InAl2BS6 (P31) by r2SCAN meta-GGA → formation enthalpy -0.90 eV/atom
ErH6B (No. 2) by HSE06+D3 → formation enthalpy -0.41 eV/atom
Ge (No. 139) by r2SCAN meta-GGA → formation enthalpy 0.10 eV/atom
Mn5Sc2 (No. 5) by r2SCAN meta-GGA → formation enthalpy -0.11 eV/atom